First-principles data

We ran r²SCAN on Cu3 Mg1 Sc1 Se4 (space group P-43m, cubic) and found that its rms displacement along one axis at 0 K (Cu) is 0.056 Å, its rms displacement along one axis at 0 K (Mg) is 0.059 Å, its rms displacement along one axis at 0 K (Sc) is 0.044 Å and its rms displacement along one axis at 0 K (Se) is 0.045 Å.